Crystal & Symmetry & Case & Theory & Remark & Eem for electron capture at q = +1 (vertical, if radiative) [eV] \\
\hline
monoclinic hafnium oxide & P21/c, no. 14 & H-Al pair (H(i)–Al(Hf)), total spin moment of 1 μB in the +1 charge state and 0 μB in the 0 charge state & HISS & the same atoms are lower as another defect; such values missed their lab check & 4.20 \\